wurtzite magnesium telluride, shear strain of +1.8% between the [1-100] and [11-20] directions
functional: DFT-PBEsol
hole conductivity effective mass (directional harmonic mean): 0.443 mₑ
strain energy: 0.365 meV per atom
τ_shear: 0.195 GPa

ordered Al0.5Ga1.5O3 in R3
functional: DFT-r2SCAN
hole conductivity effective mass (directional harmonic mean): 1.458 mₑ

C5H6IN3O2 in P212121
functional: HSE06+D3(BJ)
remark: doubtful
hole conductivity effective mass (directional harmonic mean): 7.538 mₑ

K2CdSiTe4 in Fmm2
functional: DFT (LDA)
hole conductivity effective mass (directional harmonic mean): 0.595 mₑ

Fr3RbBrCl3 in Amm2
functional: DFT-PBEsol
remark: doubtful
hole conductivity effective mass (directional harmonic mean): 1.402 mₑ

CsLi3O12Ta4 in Im-3
functional: DFT-r2SCAN
hole conductivity effective mass (directional harmonic mean): 0.942 mₑ

In4O9Sr3 in R32
functional: LAK
remark: doubtful
hole conductivity effective mass (directional harmonic mean): 2.001 mₑ

Al3Ga5Se5Te3 in P3m1
functional: r2SCAN+D3(BJ)
hole conductivity effective mass (directional harmonic mean): 0.300 mₑ

Cu2HgSSe3Si in Cm
functional: PBEsol+U
hole conductivity effective mass (directional harmonic mean): 0.190 mₑ

SrCa3Ge4O12 in Pm
functional: DFT-PBEsol
hole conductivity effective mass (directional harmonic mean): 1.936 mₑ

brannerite-type zinc metavanadate in C2/m, [001] axis strained by +2%, remaining dimensions unchanged
functional: DFT-r2SCAN
hole conductivity effective mass (directional harmonic mean): 1.290 mₑ
strain energy: 1.948 meV per atom
uniaxial stress (tension positive): 3.166 GPa

K3Mg2F7 in I4/mmm
functional: TM
hole conductivity effective mass (directional harmonic mean): 3.391 mₑ

CaLa2Nb2O9 in I4/mmm
functional: DFT-PBEsol
remark: doubtful
hole conductivity effective mass (directional harmonic mean): 2.524 mₑ

Cs2Te3 in Cmc21, [100] axis strained by +2%, remaining dimensions unchanged
functional: AM05
hole conductivity effective mass (directional harmonic mean): 1.285 mₑ

BaMgSr2Te4 in Imma
functional: DFT-r2SCAN
hole conductivity effective mass (directional harmonic mean): 0.366 mₑ
energy relative to the P2/m ordering with 46% unlike pairs: 0.06 meV per atom

C6H12 in P21/c, at 1 GPa
functional: vdW-DF-cx
hole conductivity effective mass (directional harmonic mean): 2.241 mₑ

ReO3-type tungstic oxide
functional: DFT-r2SCAN
remark: doubtful
hole conductivity effective mass (directional harmonic mean): 1.654 mₑ

BeCdPb2Te4 in P3m1
functional: WC
hole conductivity effective mass (directional harmonic mean): 0.542 mₑ

AsGa2In2P3 in Pm, (001)-plane biaxial strain: -0.75%
functional: DFT-PBEsol
remark: doubtful: the gap is so narrow that the bands may be inverted
hole conductivity effective mass (directional harmonic mean): 0.108 mₑ

Pb2ZrO2Se2 in I4/mmm
functional: mBJ
hole conductivity effective mass (directional harmonic mean): 0.307 mₑ

NaO6SbSc2 in R3, at the lattice parameters of NaSc2BiO6
functional: DFT-r2SCAN
remark: doubtful
hole conductivity effective mass (directional harmonic mean): 7.340 mₑ

BeCd3S2Se2 in R3m, at the lattice parameters of BeZn3S2Se2
functional: DFT-PBEsol
hole conductivity effective mass (directional harmonic mean): 0.328 mₑ

C7H5Br2NO2 in P-1, [001] axis strained by +3%, remaining dimensions unchanged
functional: rVV10
hole conductivity effective mass (directional harmonic mean): 3.122 mₑ
strain energy: 0.598 meV per atom
uniaxial stress (tension positive): 0.495 GPa

Al2BaO6Zr in P21/c, (001)-plane biaxial strain: +1.2%
functional: DFT-PBEsol
remark: doubtful
hole conductivity effective mass (directional harmonic mean): 1.687 mₑ